Computed values

Calculations on a free-standing (001) slab of monoclinic (P21/c) Hf0.5Zr0.5O2 with 6 cation layers (Hf and Zr in alternate planes, 2×1 cell, bare, doped with 1 La for Hf and 1 interstitial H per 53 Å² cell, dopants in the middle layers) with r2SCAN+rVV10 (remark: not checked against measurements; its sign can depend on which middle layer the dopants took) yield a doping-induced change in the work function difference between faces (initially higher vacuum-level face minus initially lower) of -0.23 eV.